transition-state theory on ωB97M-V//r2SCAN+rVV10 gives the reaction C6H6N* + H2O → aniline + OH* at a full inhibitor layer of aniline (bound by aniline + OH* → C6H6N* + H2O; 2.3 per nm²) on hydroxylated monoclinic ZrO₂(1̄11) with 4.5 bridging OH nm⁻² (1.33 nm² cell, gas at 10 Pa) (remark: r2SCAN+rVV10 missed its lab check on layers' densities and losses) a Arrhenius activation energy of the reaction from the adsorbed state (250 °C) of 0.33 eV, a log10 of the rate constant of the reaction from the adsorbed state in s⁻¹ (250 °C) of 9.7, a log10 of the reverse rate constant in s⁻¹ (250 °C) of 8.7, a Arrhenius activation energy of desorption of the gaseous product (250 °C) of 1.24 eV, a log10 of the rate constant of desorption of the gaseous product in s⁻¹ (250 °C) of 6.5 and a log10 of the reaction probability per collision (250 °C) of -0.7.
B3LYP-D4/C-PCM gives the fourth transition state in the aqueous cleavage of the Si-O bond of SiF3-OSi(NH2)3 (a cluster model of silicon oxynitride) by water (helped by H3PO4) (3 further explicit waters, etchant at 1 mol/L, associative path; at this point: H transfer) a Si-O distance (bond to the leaving group) of 1.812 Å and a magnitude of the imaginary frequency of 250 cm-1.
transition-state theory on r2SCAN+rVV10 predicts that the reaction Ru(tmm)(CO)3 → Ru(tmm)(CO)2* + CO (Ru(tmm)(CO)3 = tricarbonyl(trimethylenemethane)ruthenium) at a full inhibitor layer of bis(dimethylamino)dimethylsilane (bound by SiMe2(NMe2)2 + H* → SiC4H12N* + C2H7N; 1.7 per nm²), less one molecule per cell, on amorphous HfO₂ with 6.7 OH/nm² (1.19 nm² cell, gas at 10 Pa) (remark: not checked against measurements; a spectator ligand has slipped on or left its metal; one patch of a glass that a learned potential made; with estimated vibrations) has a Arrhenius activation energy of the reaction from the adsorbed state (250 °C) of 1.78 eV, a log10 of the prefactor of the reaction from the adsorbed state in s⁻¹ (250 °C) of 13.1, a log10 of the rate constant of the reaction from the adsorbed state in s⁻¹ (250 °C) of -4.0, a log10 of the reverse rate constant in s⁻¹ (250 °C) of 4.7 and a log10 of the reaction probability per collision (250 °C) of -12.4.
r2SCAN+rVV10//rev-vdW-DF2 predicts that the reaction CHC* → C2* + H* on Co/Si-terminated CoSi(100) precovered with 13.7 Si per nm² (1.17 nm² cell) (remark: the same calculation in rev-vdW-DF2 missed its lab check on clean surfaces' barriers; the slab's lower magnetic state isn't used) has an activation barrier from the adsorbed reactant of 2.03 eV and an energy of the transition state less that on the clean surface, both relative to the gas of 1.14 eV.
r2SCAN+rVV10 gives a stack of two α-In₂Se₃-type In₂S₃ quintuple layers in the AbBcA BaCcB configuration with their tetrahedrally coordinated sides at the outer surfaces (sites lettered from the bottom, anions in capitals, in an applied vertical field D/ε0, positive upward, atoms held fixed, steps are vacuum above minus below, without the applied field's own drop) (remark: not checked against measurements) an electrostatic potential step at -2 V/nm of -3094.8 mV, an electrostatic potential step at -1 V/nm of -1549.0 mV, an electrostatic potential step at -0.4 V/nm of -621.7 mV, an electrostatic potential step at 0 V/nm of -3.6 mV, an electrostatic potential step at 0.4 V/nm of 614.4 mV and an electrostatic potential step at 1 V/nm of 1541.9 mV.
ωB97M-V/SMD//B3LYP-D4 gives the first intermediate in the aqueous cleavage of the Si-O bond of SiF3-OB(OH)3⁻ (a cluster model of borosilicate glass) by F⁻ (3 further explicit waters, etchant at 1 mol/L, associative path; at this point: adduct) (remark: continuum solvation is poor at so high a charge) a Si-O Wiberg bond order (bond to the leaving group) of 0.76, an intrinsic atomic orbital charge on the central Si of 2.02 e and an intrinsic atomic orbital charge on the leaving O of -0.94 e.
ωB97X-D3(BJ) gives gaseous AlCl2(NHtBu)⁺ (doublet, cation of: (tert-butylamido)dichloroaluminium) a zero-point energy of 3.842 eV.
B2GP-PLYP-D3(BJ)//ωB97X-D3(BJ) predicts that the gas-phase dissociative ionization e⁻ + RuCl2(CO)3 → RuCl2(CO)2⁺ + CO + 2 e⁻ (remark: not checked against measurements; a ground state's spin is unsure) has a thermochemical threshold energy at 0 K of 10.86 eV.
r2SCAN+rVV10 predicts that the reaction O-H* + HfCl4 → O-HfCl3* + HCl at a full inhibitor layer of butyl(dimethylamino)dimethylsilane (bound by SiMe2(nBu)(NMe2) + H* → SiC6H15* + C2H7N; 2.1 per nm²) on amorphous SiO2 with 4.1 OH per nm² (1.45 nm² cell) (remark: an unconfirmed saddle; one patch of a glass that a learned potential made; the slab has a lower form) has a reacting H-Cl distance at the transition state of 1.38 Å, a reacting Hf-O distance at the transition state of 2.04 Å, a reacting O-H distance at the transition state of 1.52 Å and a reacting Hf-Cl distance at the transition state of 2.71 Å.
ωB97M-V without VV10//ωB97X-D3(BJ) predicts that gaseous ZrF2(OH) (name: difluoro(hydroxo)zirconium) (remark: not checked against measurements) has a mean static electronic polarizability of 7.57 Å³.
optB88-vdW//rev-vdW-DF2 predicts that loss of one I atom from adsorbed SiHI₃ to the surface, forming SiHI₂* and I*, on Si-terminated TiSi₂ (C54) (111) (remark: the same calculation in rev-vdW-DF2 missed its lab check) has an activation barrier from the adsorbed reactant of 0.27 eV and an energy of the transition state relative to the gas-phase reactant of -0.48 eV.
harmonic transition-state theory on rev-vdW-DF2 predicts that the reaction WF6* + Si* → WF5* + SiF* on W(110) (remark: this method missed its lab check on barriers) has a log10 of the backward rate constant in s⁻¹ (300 °C, per site at unit coverages) of -12.2.
r²SCAN gives a vacancy of Si in Si2N2O [Cmc21] (charge -4) (remark: such values missed their lab check; the frozen core may make Si's shifts 10 to 20% too large) an initial-state Si 2p binding-energy shift from the perfect crystal (one atom 4.0 Å from the defect's centre) of -3.11 eV, an initial-state Si 2p binding-energy shift from the perfect crystal (one atom 4.2 Å from the defect's centre) of -3.00 eV and an initial-state Si 2p binding-energy shift from the perfect crystal (one atom 4.5 Å from the defect's centre) of -3.17 eV.
HSE gives a single vacancy in diamond-cubic Ge (net spin 0 μB at charge 0 and 1 μB at charge -1) (remark: the spin is unsure; such energies were too low in their lab check) a vertical emission energy if radiative (electron capture at charge 0) of 0.54 eV, a vertical photoionization energy (electron release from charge -1) of 0.61 eV, a vertical emission energy if radiative (hole capture at charge -1) of 0.18 eV and a vertical photoionization energy (hole release from charge 0) of 0.25 eV.
rev-vdW-DF2 predicts that single-atom I adsorbate on the mixed Al+Rh termination of RhAl(110) has a shortest bond from adsorbate I to surface Rh of 2.79 Å and a shortest bond from adsorbate I to surface Al of 2.96 Å.
HSE06 + transition-state theory with a kT/h prefactor predicts that a Si dangling bond (backed by three Si, a model of the Pb1 centre) near the interface of structural model 3 of the Si(001)/SiO₂ interface (1.0 Å into the Si from interface 1, total charge 0, reaction: Si-H → bare Si + H in a nearby bond) (remark: one path at one site in one model; this method missed its lab check) has a log10 of the zero-point-corrected forward rate per second (at 125 °C) of -19.2, a log10 of the zero-point-corrected forward rate per second (at 400 °C) of -5.8, a log10 of the zero-point-corrected reverse rate per second (at 125 °C) of 6.5 and a log10 of the zero-point-corrected reverse rate per second (at 400 °C) of 9.3.
DD-r2SCAN gives a carbon-on-silicon antisite defect next to a hydrogen interstitial defect in 4H-SiC (on the hexagonal site of Si, net spin 0 μB at charge +1 and 1 μB at charge 0, in a metastable form at charge +1) a mass-weighted displacement ΔQ between the charge states (+1/0) of 0.59 amu^½ Å and a largest displacement of an atom between the charge states (+1/0) of 0.06 Å.
ωB97M-V//ωB97X-D3(BJ) predicts that the breakup of the free negative ion CoOBr⁻ into CoO⁻ and Br fragments (remark: not checked against measurements; a ground state's spin is unsure) has a dissociation energy at 0 K of 4.76 eV.
transition-state theory on ωB97M-V//r2SCAN+rVV10 gives HfCl4 adsorbed on Cl-terminated Si(100)-(2×1), one Cl per surface dimer atom (1.18 nm² cell) (remark: not checked against measurements) a log10 of the rate constant of molecular desorption in s⁻¹ (150 °C) of 12.9.
HSE06 on r2SCAN+rVV10 geometries predicts that P42/nmc HfO₂ containing 12.5 cation% P and compensating cation vacancies on 3.12% of the cation sites (stress-free, one quasi-random Hf27P4O64 cell) (remark: not checked against measurements; the tetragonal cell is distorted, and is tetragonal only on average) has a calculated band gap (counting any defect levels) of 5.8 eV.
HSE gives L12 TiIr₃ [Pm3̄m] (remark: not checked against measurements) a Fermi surface area summed over both spins of 32.4 Å⁻², a mean Fermi velocity of 7.39 ×10⁵ m/s and a density of states at the Fermi level of 0.453 states/(eV atom).
DD-PBE0 on HSE06 geometries predicts that boron on the germanium site next to a hydrogen interstitial defect in zinc-blende SiGe [F4̄3m] (an ordered alloy, charge -1, spin 1/2, about C3v symmetry, nucleus: B with 1 H at 1.32 Å and 3 Si at 2.05 Å, part of the defect, 3.06 Å from the atom with the most spin) (remark: this charge is never the stable one; probably depends on the cell's size) has an isotropic ¹¹B hyperfine coupling a of 60.0 MHz, an axial ¹¹B hyperfine coupling b (A∥ = a + 2b) of 6.49 MHz, a quadrupole coupling eQVzz/h of ¹¹B of 1.05 MHz and a net spin on the atom (in its Voronoi cell) of 0.090 electrons.
optB88-vdW//rev-vdW-DF2 gives BHCl₂/Co(0001) (remark: the same calculation in rev-vdW-DF2 missed its lab check on binding energies) a harmonic free energy of adsorption at 10 Pa (200 °C) of -0.30 eV, a harmonic free energy of adsorption at 10 Pa (300 °C) of -0.05 eV and a harmonic free energy of adsorption at 10 Pa (400 °C) of 0.21 eV.
LAK ΔSCF on r2SCAN geometries gives an O atom (neighbours Zn at 2.02 Å (which has 4 O), In at 2.04 Å (5 O), Zn at 2.11 Å (5 O), In at 2.12 Å (6 O)) in non-crystalline In–Ga–Zn oxide with [In]:[Ga]:[Zn] = 4:2:3 (defect-free, quenched sample 1) (remark: not checked against measurements; a learned potential made the glass) a core-level O 1s binding-energy shift (relative to its element's mean in the defect-free film) of -0.70 eV.
r²SCAN predicts that a Zn atom (bonded to 4 O; 2.11 Å from the defect) at an O vacancy (charge 0; the missing O was bonded to 2 Ga and 2 Zn; nearest metals Ga at 1.4 Å, Ga at 1.6 Å, Zn at 2.1 Å, Zn at 2.6 Å and Ga at 3.4 Å) in amorphous Ga-Zn-O with Ga:Zn = 2:1 (remark: such values missed their lab check; a learned potential made the glass) has a quadrupole coupling C_Q of ⁶⁷Zn of -25.9 MHz and a field-gradient asymmetry η of 0.87.
r2SCAN on r2SCAN+rVV10 geometries gives one H2 molecule in non-crystalline Al₂O₃ (at one cell's bottleneck, in a ring of 5 Al and 5 O atoms, centred 1.77 Å from the nearest atom of the undisturbed glass, closest contact H to O 1.76 Å) (remark: not checked against measurements; a learned potential made the glass) a barrier to permeation (highest point of the easiest path through the glass, relative to the free gas) of 1.57 eV and a barrier to diffusion (highest point of the easiest path through the glass, relative to the lowest site) of 1.51 eV.
ωB97M-V/C-PCM//B3LYP-D4 with no outer waters and a literature proton hydration energy gives the aqueous half-reaction [Cu(H2PO4)(H2O)5]⁺ + e⁻ ⇌ [Cu(H2PO4)(H2O)3] + 2 H2O (ligand, in any protonation state: phosphate) (remark: the same calculation in ωB97M-V/SMD missed its lab check) a standard reduction potential vs SHE of 0.57 V.
scalar-relativistic ωB97M-V predicts that the isolated neutral N–K diatomic system (lowest electronic state found, head-on collision, by centre-of-mass energy) (remark: not checked against measurements) has a distance of closest approach (at 1 eV) of 1.735 Å, a distance of closest approach (at 3 eV) of 1.492 Å, a distance of closest approach (at 10 eV) of 1.180 Å, a distance of closest approach (at 30 eV) of 0.958 Å, a distance of closest approach (at 100 eV) of 0.741 Å and a distance of closest approach (at 300 eV) of 0.541 Å.
CCSD(T)//PBE0-D3(BJ) predicts that the gas-phase reaction MoI3 + NH3 → MoI2(NH2) + HI (remark: not checked against measurements; the barrier from the reactants' complex may be much higher) has an activation enthalpy at 298 K (one step, from separated reactants) of 73.4 kJ/mol.
ωB97X-D3(BJ) gives gaseous VO2Cl⁺ (doublet, cation of: chlorodioxovanadium) a highest Hirshfeld spin population on one O atom of 0.92 and a Hirshfeld spin population on the Cl atom of 0.03.
transition-state theory on optB88-vdW//r2SCAN+rVV10 predicts that the reaction N-H* + PCl3 → N-PCl2* + HCl on amorphous Si₃N₄ with 4.3 NH₂ and 4.3 NH per 100 Å² of surface (1.16 nm² cell, gas at 10 Pa) (remark: r2SCAN+rVV10 missed its lab check on sticking probabilities; its edge-sharing tetrahedra may be unusually reactive; one patch of a glass that a learned potential made; the adsorbed by-product has given its proton to another atom; the adsorbed molecule has a nearly broken bond; the slab has a lower form) has a log10 of the net rate per site in s⁻¹, ignoring competing reactions (150 °C) of 4.3, a log10 of the net rate per site in s⁻¹, ignoring competing reactions (250 °C) of 4.3, a log10 of the net rate per site in s⁻¹, ignoring competing reactions (350 °C) of 4.1 and a log10 of the net rate per site in s⁻¹, ignoring competing reactions (450 °C) of 3.7.
r²SCAN predicts that copper impurity at the CSL Σ3 (111)[11̄0] symmetric tilt boundary in face-centred cubic iridium (most stable site, one solute atom per 0.77 nm²) has a shortest Cu-Ir distance from the solute of 2.71 Å, a Bader charge of the Cu solute of 0.39 e and a Voronoi volume of the Cu solute of 14.2 Å³.